## SrPtSn (#129)
LDA results
remark: doubtful: it includes the strain energy of another functional's geometry
energy of formation: -0.74 eV per atom

## Au4AgSn3 (#25)
PBEsol results
energy of formation: -0.12 eV per atom

## Ca4RuN4 (P-1)
r2SCAN results
energy of formation: -0.78 eV per atom

## Sr2ZnPAs (#36)
PET-OMat-S+D3(BJ) (machine-learned potential) results
energy of formation: -0.96 eV per atom

## Sc4HfCd (#123)
r2SCAN results
energy of formation: -0.07 eV per atom

## Sc3SbSe2Te4 (R3m)
SevenNet-l3i5+D3(BJ) (machine-learned potential) results
energy of formation: -1.07 eV per atom

## BSi2As (I-42d)
LAK results
remark: doubtful: it includes the strain energy of another functional's geometry
energy of formation: -0.05 eV per atom

## CoAg3C6N6 (P-31m)
LDA results
remark: doubtful: it relaxed to a cell whose proportions differ from the given one's by over 8%
energy of formation: 0.38 eV per atom

## VGeP (#129)
revTPSS results
remark: doubtful: it includes the strain energy of another functional's geometry
energy of formation: -0.40 eV per atom

## Ca3Ga2P4 (#15)
HSE06 results
energy of formation: -0.99 eV per atom

## GaAl2As3 (#31)
vdW-DF3-opt2 results
remark: doubtful: it includes the strain energy of another functional's geometry
energy of formation: -0.46 eV per atom

## B2CTe (#122)
PBEsol results
energy of formation: 0.44 eV per atom